Simulation summary

LuZrPt2Au2 in Cm | r2SCAN meta-GGA (remark: doubtful: it includes the strain energy of another functional's geometry) | enthalpy of mixing ΔH_mix from the C2/m end members LuZrAu4 and LuZrPt4 -90.59 meV atom⁻¹